DFT results

Formula  Symmetry  System  Method  Remark  Substitution energy E_sub [eV]
AuIn2  Fm-3m  Si substituting for Au, 1 in 8  DFT-PBEsol  doubtful  1.40
lonsdaleite silicon  -  point defect Cd_Si, 1/48 substitution  DFT (LDA)  doubtful: it includes the strain energy of another functional's geometry  2.10
Ga₂In₃Sb₅  F222  point defect Sn_Sb (site 3 of 3), 1/15 substitution  PET-OMAD-S+D3(BJ) (machine-learned potential)  -  0.60
Mg3Ge2  P43212  In substituting for Ge, 1 in 16  DFT-PBEsol  -  0.32
LaAlGe  P63/mmc  Zr substituting for La (site 1 of 2), 1 in 12  MACE-MPA-0 (machine-learned potential)  -  1.43
niobium digermanide  P3₂12  point defect Zr_Nb, 1/9 substitution  DFT (r2SCAN)  -  -0.61
ZrCo3B2  R-3m  V substituting for Zr (site 1 of 2), 1 in 6  PET-OMat-S (machine-learned potential)  -  1.24
Au₂BaBiIn  I-4m2  point defect Cd_In, 1/5 substitution  optPBE-vdW  -  0.08
WFe2Al  P4/mmm  Ga substituting for Al, 1 in 8  DFT-PBEsol  -  0.61
Ga2Al4N3P3  P3m1  Sn substituting for P (next to 4 Ga), 1 in 12  PET-MAD-S 1.6 (machine-learned potential)  -  2.68
tungsten(VI) oxide  P6₃/mcm  point defect Cl_O (next to 1 W), 1/18 substitution  DFT (r2SCAN)  doubtful  1.96
Li₂NbO₃  C2/m  substitutional vanadium impurity at the niobium site, 1/6 substitution  DFT-PBEsol  -  0.33
BaO₈Rh₄  R-3m  point defect S_O (site 1 of 2), 1/16 substitution  MS-PBEl  doubtful: it includes the strain energy of another functional's geometry  0.97
NbS₄W  R3m  point defect Se_S (site 3 of 8), 1/24 substitution  r2SCAN+D3(BJ)  -  0.55
Zn4SSeTe2  R3m  Al substituting for Zn (next to 3 S and 1 Te), 1 in 16  BLYP  doubtful: it includes the strain energy of another functional's geometry  0.23
La₃OSc  R-3m  point defect S_O, 1/7 substitution  DFT (LDA)  doubtful: it includes the strain energy of another functional's geometry  2.98
Al₂In₂PSb₃  Pm  point defect Ge_Sb (site 1 of 3), 1/12 substitution  hybrid DFT (HSE06)  doubtful  0.70
AgS₄YZr  Imma  point defect Bi_S (next to 1 Ag, 2 Y and 1 Zr), 1/16 substitution  SevenNet-l3i5 (machine-learned potential)  -  3.37
CaHfN₂  R-3m  point defect Cd_Ca, 1/16 substitution  DFT (r2SCAN)  -  3.21
Hf₃NiSi₃  C2/m  point defect Co_Ni, 1/6 substitution  hybrid DFT (HSE06)  doubtful: it includes the strain energy of another functional's geometry  0.80
BiCaClS₂  C2/m  point defect Sb_Bi, 1/6 substitution  DFT (LDA)  doubtful: it includes the strain energy of another functional's geometry  0.26
AlIr₂Ti  I4/mmm  point defect Ru_Ir, 1/16 substitution  PET-OMat-S (machine-learned potential)  -  0.32
MgO₆Sr₂Te  C2/m  point defect Lu_Sr, 1/6 substitution  DFT-PBEsol  -  0.46
Au₃Ga₄La₂Zn  P-4m2  point defect Al_Ga (site 1 of 3), 1/16 substitution  DFT (r2SCAN)  -  -0.25
Ag2InSe2S  Cc  Ga substituting for In, 1 in 6  N12  doubtful: it includes the strain energy of another functional's geometry  -0.33
Co5Ni3Si4  Pm  As substituting for Si (site 4 of 4), 1 in 8  r2SCAN+rVV10  doubtful: it includes the strain energy of another functional's geometry  1.11
AgTi₂  I4/mmm  point defect Li_Ag, 1/9 substitution  PET-MAD-S 1.6 (machine-learned potential)  -  0.46
Sc4C3  I-43d  Nb substituting for Sc, 1 in 16  DFT (r2SCAN)  doubtful  1.23
Mn₃P₄Ru₃Zn  P-6m2  point defect As_P (9-fold site), 1/12 substitution  DFT-PBEsol  -  1.03
famatinite-type Cu₃SbSe₄  -  point defect Rh_Sb, 1/4 substitution  MACE-MPA-0 (machine-learned potential)  -  0.55
As₂Ga₆P₃Sb  Cm  point defect S_As (site 2 of 2), 1/6 substitution  DFT (LDA)  doubtful: it includes the strain energy of another functional's geometry  -0.13
indium  Im-3m  point defect La_In, 1/32 substitution  MACE-MPA-0 (machine-learned potential)  -  -1.45